Simulation summary

Task: estimate the rev-vdW-DF2 result for an ordered monolayer of the phosphonic acid C4H11O3P (R-PO(OH)2 → RPO3H* + ½ H2, R = butyl) on clean Nb(110) single-crystal surface (4.34 molecules/nm², 1 per cell) (remark: this kind of calculation missed its lab check).
Answer: ML thickness (top atom of uncoated substrate to top atom of film, leaving out H) 7.2 angstrom

Q: What does PBE0-D3(BJ)/SMD//B3LYP-D4 give for the aqueous cleavage of the Si-O bond of Si(OH)3-OSiH3 (a cluster model of SiO2) by acid hydrolysis with H3O⁺ (6 further explicit waters, etchant at 1 mol/L, associative path) (remark: this method missed its lab check; probably too high, as the hydronium must stay beside the bond)?
A: The overall free-energy barrier ΔG‡ (25 °C, largest climb from the reactants or any earlier minimum) is 73.0 kJ/mol and the per-bond log10 TST rate (rate in s⁻¹) for 1 M etchant at T = 25 °C is 0.0.

Q: What does harmonic transition-state theory on r2SCAN+rVV10//rev-vdW-DF2 give for the reaction AlH3(N(CH3)3)* → AlH3* + N(CH3)3* on Al-terminated RuAl(100) precovered with 5.6 Cl per nm² (lateral cell area: 1.07 nm²) (remark: the same calculation in rev-vdW-DF2 missed its lab check on clean surfaces' barriers; the search may have missed a lower arrangement of the layer; no saddle, and the path may rise further; may be too fast, as any rise to the separated fragments isn't counted)?
A: The log10 of the forward rate constant in s⁻¹ at 200 °C is -0.7, the log10 of the forward rate constant in s⁻¹ at 300 °C is 1.9, the log10 of the forward rate constant in s⁻¹ at 400 °C is 3.8 and the decadic logarithm of the reactive sticking coefficient at 300 °C in the absence of blocking by the layer is 0.0.

Task: estimate the BEEF-vdW on rev-vdW-DF2 geometries result for an ordered monolayer of the phosphonic acid C12H11O3P (R-PO(OH)2 → RPO3H* + H*, R = biphenyl-4-yl, H* on a surface anion) on bare monoclinic ZrO2(-111) (remark: not checked against measurements; a small difference, which magnifies errors; at one density or more, a proton has passed between the heads, so the equation gives their average form; at one density or more, protons moved, so the layer isn't quite the equation's product).
Answer: ΔE per added molecule (2.25 → 4.51 molecules/nm², ΔE < 0 favorable) -1.2 eV

Task: estimate the LAK ΔSCF on r2SCAN geometries result for a Ga atom (with a share of the trapped electrons; neighbours O at 1.92, 2.01 and 2.02 Å; nearest metal Zn at 2.70 Å; 1.53 Å from the defect) at an O vacancy holding one H (charge -1; as H on metal; the missing O was bonded to 1 Ga and 2 Zn; nearest metals Ga at 1.5 Å, Zn at 1.5 Å, Zn at 1.9 Å, Zn at 3.1 Å and Zn at 3.2 Å) in amorphous gallium zinc oxide with an atomic Ga:Zn ratio of 1:5 (remark: not checked against measurements; a learned potential made the glass; it may ionize in a larger cell; metals trap two of the electrons, and in HSE06 such forms are almost never as stable as charge +1; without the cell's charged background, about 0.2 eV higher per unit of positive charge).
Answer: Ga 2p core-level shift (CLS) from the mean Ga binding energy in the pristine film -0.69 eV

Q: What does HSE06 ΔSCF on r2SCAN+rVV10 geometries give for a C atom (in C2H5Zn; bonded to 3 H and C) of reacted ZnEt2 (split into C2H6OZn (with OH from the slab, on O) and C2H5 (on Ge)) on Ge(100)-(2×1) with every dimer capped by one OH and one H, the OH groups aligned on one side of the row (adsorbate coverage of 0.78 per nm²) (remark: its lab check passed, but had no case like this; other products may be lower)?
A: The C 1s binding energy (referenced to the vacuum level of the adsorbate-free surface, calibrated to one measured line) is 289.07 eV.

Q: What does HISS give for hydrogen at an interstitial site in quartz-type GeO₂ (overall spin moment 0 μB when the defect charge is +1, 1 μB when it is 0) (remark: one charge is never the lowest (negative U); from an extrapolated curve; such values missed their lab check)?
A: The ΔE_rel at q = 0, initial geometry q = +1 is 2.61 eV and the Huang–Rhys factor in charge state 0, starting from the geometry of charge state +1 is 100.

Task: estimate the DFT-r2SCAN result for CeO2 in Fm-3m (fluorite-type structure, in tension along [100], other stresses relaxed) (remark: run without spin, though a magnetic state lies lower at the highest stress; past the first instability in r2SCAN).
Answer: bond length d of the most stretched O–O pair at a tensile strain of 22.5% 3.332 angstrom, bond length d of the most stretched O–O pair at a tensile strain of 25% 3.400 angstrom, bond length d of the most stretched O–O pair at a tensile strain of 27.5% 3.468 angstrom, bond length d of the most stretched O–O pair at a tensile strain of 30% 3.536 angstrom, bond length d of the most stretched O–O pair at a tensile strain of 32.5% 3.604 angstrom and bond length d of the most stretched O–O pair at a tensile strain of 35% 3.672 angstrom

Q: What does DFT-r2SCAN give for an O atom (bonded to 4 In; 2.97 Å from the defect) at interstitial H (charge -1; as a hydroxyl; nearest metals In at 2.5 Å, In at 2.5 Å, Ga at 2.5 Å, Ga at 2.6 Å and In at 2.6 Å) in amorphous In-Ga oxide (In:Ga = 1:2) (remark: not checked against measurements; a learned potential made the glass; metals trap two of the electrons, and in HSE06 such forms are almost never as stable as charge +1; without the cell's charged background, about 0.2 eV higher per unit of positive charge; with the core hole its sign may differ)?
A: The O 1s XPS binding energy shift (initial-state approximation) referenced to the mean of all O sites in the defect-free film is -0.04 eV and the initial-state O 1s core-level shift (CLS) from the same atom's binding energy in the pristine structure is -0.14 eV.

Q: What does DFT-HSE06 give for Y on Al's site next to a vacancy of Al in α-Al2O3 in R-3c (charge 0, spin 1/2, about C1 symmetry, nucleus: O with 3 Al at 1.87 to 1.98 Å, with the most spin) (remark: a lower, rearranged state exists)?
A: The a_iso(¹⁷O) is -54.5 MHz, the axial component of the ¹⁷O hyperfine tensor, (A∥ − A_iso)/2 is -125 MHz, the e²qQ/h for ¹⁷O is -13.2 MHz, the quadrupole asymmetry parameter is 0.21, the site spin magnetisation (Voronoi-cell integration) is 0.810 electrons and the net s-electron spin within the atom's projector augmented-wave sphere is 0.013 electrons.

Q: What does LAK on r2SCAN geometries give for an O atom (bonded to 3 In; to 4 In without the defect; 2.94 Å from the defect) at an O vacancy (charge +2; the missing O was bonded to 2 In and 1 Zn; nearest metals Zn at 2.3 Å, In at 2.5 Å, In at 2.9 Å, Zn at 3.2 Å and In at 3.2 Å) in amorphous indium zinc oxide with an atomic In:Zn ratio of 5:1 (remark: such values missed their lab check; a learned potential made the glass)?
A: The ¹⁷O quadrupolar coupling constant C_Q is 3.93 MHz.

Q: What does PBE0-D3(BJ)/SMD//B3LYP-D4 give for scission of the Si-O bond of SiF₃-OSi(CH₃)₃ by water in aqueous medium, with SiF₃-OSi(CH₃)₃ a cluster model of a silylated oxide or low-k film (+3 explicit H2O, pure H2O, associative) (remark: this method missed its lab check; in ωB97M-V/SMD it lies below a neighboring minimum, so is no barrier from that side)?
A: The relative Gibbs energy of TS2 (hydrogen transfer, 25 °C, separated reactants as zero) is 22.2 kJ/mol.

Task: estimate the RPBE//rev-vdW-DF2 result for the CH₃CH(CH₃)OH* → CH₃C(CH₃)OH* + H* step on the (111) facet of Rh precovered with 1.3 hfac per nm² (1.57 nm² cell, hfac: hexafluoroacetylacetonate) (remark: any barrier to entering the layer is left out).
Answer: apparent activation barrier, referenced to the gas-phase reactant 1.07 eV

Q: What does LAK on r2SCAN geometries give for an O atom (bonded to 4 In; 2.73 Å from the defect) at an O vacancy holding two H (charge 0; as two H on metals; the missing O was bonded to 2 In and 2 Zn; nearest metals Zn at 2.0 Å, In at 2.1 Å, Zn at 2.5 Å, In at 2.7 Å and In at 3.4 Å) in amorphous indium zinc oxide with an atomic In:Zn ratio of 1:1 (remark: such values missed their lab check; a learned potential made the glass; the structure isn't a minimum in HSE06)?
A: The ¹⁷O quadrupolar coupling constant C_Q is -2.28 MHz.

Q: What does r2SCAN-D4//ωB97X-D3(BJ) give for the gas-phase ligand exchange Pt(CH3)2(cod) + SiH2I2 → Pt(CH3)(cod)I + SiH2ICH3 (cod: 1,5-cyclooctadiene) (remark: not checked against measurements)?
A: The 298 K reaction enthalpy is -79.6 kJ/mol.

Q: What does r2SCAN+rVV10 give for interstitial boron within the layer of free-standing single-layer 1T-HfS₂ (remark: a carrier spreads over the cell; such values missed their lab check)?
A: The (+1/0) level relative to the valence band maximum is 1.37 eV, the (+1/0) level's depth below the conduction band minimum is 0.26 eV, the position of the +1/0 defect transition level relative to E_vac is -5.34 eV, the (0/-1) level relative to the valence band maximum is 1.70 eV, the (0/-1) level's depth below the conduction band minimum is -0.08 eV and the position of the 0/-1 defect transition level relative to E_vac is -5.01 eV.

Q: What does DFT-HSE06 give for Zn_Hf near the a-HfO₂/a-In₃GaZn₂O₈ interface (at a depth of 2.0 Å in amorphous HfO₂ from interface 1, 8-fold coordinated by O) (remark: one site in one model; a metastable level; includes a wider rearrangement of the stack; not converged with the cell's size; this method missed its lab check)?
A: The (-1/-2) charge transition level above the VBM of amorphous In₃GaZn₂O₈ is 1.31 eV, the separation between the amorphous In₃GaZn₂O₈ conduction-band edge and the -1/-2 trap level, E_C − E_t is 0.95 eV, the (-1/-2) charge transition level above the VBM of amorphous HfO₂ is 1.75 eV and the separation between the amorphous HfO₂ conduction-band edge and the -1/-2 trap level, E_C − E_t is 3.81 eV.

Q: What does transition-state theory on PBEsol with r2SCAN+rVV10's prefactor give for an isolated N adatom on Zn(0001) (remark: the same calculation in r2SCAN+rVV10 missed its lab check on barriers)?
A: The Γ_hop per path in the easiest direction at 25 °C is 12000 s⁻¹, the Γ_hop per path in the easiest direction at 100 °C is 770000 s⁻¹, the Γ_hop per path in the easiest direction at 250 °C is 9.5e+07 s⁻¹ and the Γ_hop per path in the easiest direction at 400 °C is 1.4e+09 s⁻¹.

Task: estimate the r2SCAN+rVV10 result for the etch step (*Ge)(*Si)(*SiH)GeH + HF(g) → (*Si)(*SiH)GeHF + *GeH (HF breaking the Ge-Ge back bond) on (100) surface of Si₀.₅Ge₀.₅ in the 2×1 reconstruction with one H at each end of every dimer (Ge centre, starting bond lengths Ge–H 1.54 Å, Ge–Si 2.40 Å, Ge–Si 2.46 Å, Ge–Ge 2.44 Å, 2.44 Å bond cleaved, surface area per cell 1.22 nm²) (remark: one random arrangement of the alloy).
Answer: Ge-F distance at the transition state (a bond that the reaction forms) 2.05 Å, Ge-H distance at the transition state (a bond that the reaction forms) 1.85 Å, scissile F–H bond length in the transition structure 1.11 angstrom, TS bond distance of the Ge–Ge bond cleaved in the reaction 3.13 angstrom and lower-bound value of the transition structure's imaginary frequency 491 cm⁻¹

Q: What does ωB97M-V//ωB97X-D3(BJ) give for the gas-phase dissociative ionization e⁻ + ScCp2H → ScCpH⁺ + Cp + 2 e⁻ (remark: not checked against measurements)?
A: The thermodynamic threshold energy at 0 K is 10.26 eV.

Q: What does PBEsol ΔSCF on r2SCAN+rVV10 geometries give for a C atom (in C4H12N2Ti; bonded to 3 H and N; one of 4 alike) of the adsorbed product of the step Ti(NMe2)3* → Ti(NMe2)2* + NMe2* (earlier: Ti(NMe2)4 dissociates at its bond to NMe2) on uncovered (111) face of iridium (adsorbate coverage of 0.98 per nm²) (remark: its lab check passed, but had no case like this; the product may have lower forms)?
A: The C 1s core-level binding energy (CLBE, Fermi-level reference, aligned to one measured peak) is 285.24 eV.

Q: What does PBE0-D3(BJ) on a saddle from the learned potential OrbMol-v2 give for the gas-phase oxidative addition Ir(C2H4)Cp + Cl2 → Ir(C2H4)CpCl2 (remark: not checked against measurements; DFT didn't confirm this saddle)?
A: The singlet transition-state energy without ZPE relative to the free reactants is -143.0 kJ/mol.

Q: What does DFT-HSE06 give for Nb on Hf's site next to interstitial H in monoclinic HfO2 in P21/c (in its lowest form at each charge) (remark: the supercell may bias an open shell's anisotropy; not checked against measurements)?
A: The ΔE_form at ε_vol = -1.5% (hydrostatic), q = -1, E_F at VBM is 32 meV, the ΔE_form at ε_vol = +1.5% (hydrostatic), q = -1, E_F at VBM is -8 meV, the strain-induced shift in formation energy under -2% in-plane biaxial strain on (001), q = -1, E_F = E_VBM is 254 meV, the strain-induced shift in formation energy under +2% in-plane biaxial strain on (001), q = -1, E_F = E_VBM is -197 meV, the ΔE^f (q = -1, E_F = E_v, σ ∥ [100], ε = -1%) is 60 meV and the ΔE^f (q = -1, E_F = E_v, σ ∥ [100], ε = +1%) is -62 meV.

Task: estimate the HSE06 ΔSCF result for a Si atom (bonded to 3 Si at 2.37 to 2.38 Å; 3.8 Å from the defect's centre; 1.7 Å into the Si0.75Ge0.25 from the interface) at a Si vacancy (charge 0; 2.0 Å into the Si0.75Ge0.25 from the interface) in a stack of SiO₂/strained-Si₀.₇₅Ge₀.₂₅(001) (in-plane lattice constant of Si) (remark: atoms' shifts narrowly missed their lab check; one small model of the interface; the alloy is an ordered stand-in; atoms move off their sites; the frozen core made Si's shifts 12% too large in test molecules).
Answer: Si 2p binding energy minus its average over interior sites of the Si₀.₇₅Ge₀.₂₅ without the defect -0.71 eV

Task: estimate the rev-vdW-DF2 result for the reaction Cu(P(CH3)3)(Cp)* → Cu(Cp)* + P(CH3)3* on Al/Cu-terminated η2-CuAl(001) (axes b < c < a) (remark: this method puts whole depositions too far uphill).
Answer: reaction energy with each species adsorbed separately -0.53 eV

Q: What does HSE06 on r2SCAN geometries give for an In atom (bonded to 4 O and 1 H; to 5 O without the defect; 1.77 Å from the defect) at an O vacancy with one H 2.7 Å away (charge -1; as H on metal; the missing O was bonded to 1 In and 2 Zn; the metals nearest to the vacant site are Zn at 1.2 Å, Zn at 1.8 Å, In at 2.3 Å, Ga at 2.9 Å and Ga at 2.9 Å) in am-InGaZnO₄ (remark: such values missed their lab check, which had only other elements; a learned potential made the glass; metals trap two of the electrons, and in HSE06 such forms are almost never as stable as charge +1)?
A: The ¹¹⁵In quadrupole coupling C_Q (eQV_zz/h) is -377 MHz.

Q: What does rev-vdW-DF2 on r2SCAN+rVV10 geometries give for one Xe atom in SiO₂ (amorphous, ordinary density, from bond switching) (at one cell's bottleneck, in a ring of 7 Si and 7 O atoms, centred 2.21 Å from the nearest atom of the undisturbed glass, closest contact Xe to O 2.74 Å) (remark: not checked against measurements; the glass is a bond-switching model)?
A: The activation energy of permeability (peak of the lowest-barrier path across the glass, gas-phase reference) is 2.24 eV and the activation energy for diffusion, from the most stable site to the top of the easiest path through the glass is 2.62 eV.

Q: What does DFT-r2SCAN give for an O atom (bonded to 1 In and 2 Ga; 3.09 Å from the defect) at an O vacancy holding one H (charge +1; as H on metal; the missing O was bonded to 2 Ga and 1 Zn; nearest metals Ga at 1.7 Å, Zn at 2.1 Å, Ga at 2.8 Å, Zn at 2.9 Å and In at 3.4 Å) in amorphous phase of In-Ga-Zn-O with 2:1:2 cation stoichiometry (remark: not checked against measurements; a learned potential made the glass; includes a lasting rearrangement of the glass; without the cell's charged background, about 0.2 eV higher per unit of positive charge; with the core hole its sign may differ)?
A: The O 1s XPS binding energy shift (initial-state approximation) referenced to the mean of all O sites in the defect-free film is 0.09 eV and the initial-state O 1s core-level shift (CLS) from the same atom's binding energy in the pristine structure is -0.15 eV.

Q: What does harmonic transition-state theory on r2SCAN+rVV10//rev-vdW-DF2 give for Al(CH₃)Cl* → Al(CH₃)* + Cl* over the clean Al-terminated D023-ZrAl₃(110) surface (remark: the same calculation in rev-vdW-DF2 missed its lab check on barriers)?
A: The log10 of the forward rate constant in s⁻¹ at 200 °C is 11.1, the log10 of the forward rate constant in s⁻¹ at 300 °C is 11.4, the log10 of the forward rate constant in s⁻¹ at 400 °C is 11.6 and the log10 of the reverse rate constant in s⁻¹ at 300 °C, per site at unit coverages is 10.3.

Q: What does DFT-r2SCAN give for S migration by the interstitial mechanism in PtAl2 in Fm-3m (at rest S takes a site of Pt and pushes that atom out, at the highest saddle for diffusion in three dimensions, S next to 1 Pt and 6 Al, host Pt displaced off the lattice sites) (remark: rough, from a coarse k-mesh)?
A: The relaxation volume is 21.1 Å³.

Q: What does r2SCAN+rVV10 with HSE06 band edges give for a copper atom occupying an aluminum lattice site in B3 AlSb (using elemental reference phases for the atomic chemical potentials) (remark: not checked against measurements)?
A: The formation energy with the Fermi level at midgap is 1.55 eV and the thermodynamically stable charge state at E_F = E_VBM + E_g/2 is -2 e.

Task: estimate the r2SCAN ΔSCF result for a Zn atom (with a share of the trapped electrons; neighbours O at 2.02, 2.03 and 2.16 Å; nearest metal Zn at 2.34 Å; 2.7 Å from the defect) at interstitial H (charge -1; as a hydroxyl; nearest metals Zn at 2.4 Å, Zn at 2.4 Å, Zn at 2.4 Å, Zn at 2.7 Å and Ga at 2.9 Å) in amorphous Ga-Zn oxide (Ga:Zn = 1:2) (remark: not checked against measurements; a learned potential made the glass; it may ionize in a larger cell; metals trap two of the electrons, and in HSE06 such forms are almost never as stable as charge +1; includes a lasting rearrangement of the glass; without the cell's charged background, about 0.2 eV higher per unit of positive charge).
Answer: Zn 2p core-level shift (CLS) from the mean Zn binding energy in the pristine film -0.32 eV